Compound & Space group & Functional & Result \\
\hline
C7H10Cl2F6N3O4P3 & P21, #4 & r2SCAN+rVV10 & electrons per atom (filled shells, C 2p) 2.4; band centre from the valence band top (filled shells, C 2p) -5.55 eV; electrons per atom (filled shells, H 1s) 0.7; band centre from the valence band top (filled shells, H 1s) -4.74 eV; electrons per atom (filled shells, P 3p) 1.4; band centre from the valence band top (filled shells, P 3p) -5.71 eV \\
Y8NSe3S4 & R-3m & r2SCAN & electrons per atom (filled shells, S 3p) 4.7; band centre from the Fermi level (filled shells, S 3p) -5.33 eV \\